{"formula": "monoclinic zirconia", "sg": "P2_1/c, monoclinic", "case": "complex formed by Zr-site Ge and an O vacancy, charge -1, spin 1/2, on the O site with 3 Zr at a mean 2.09 Å, about C1 symmetry, nucleus: Zr with 6 O at 2.03 to 2.19 Å, 3.5 Å from the atom with the most spin", "xc": "r2SCAN on HSE06 geometries", "remark": "the isotropic part lacks core polarization; in a test radical the isotropic part was over 25% off the all-electron value", "Zr-91 spin-dipolar hyperfine constant A_dip (A∥ = A_iso + 2A_dip) [MHz]": -4.66}